First-principles data

1. Bi1 I1 Se1 [Pnma, no. 62]: GLLB-SC computed bandgap 2.83 eV [experimental value: optical gap 1.28 eV (optical absorption)]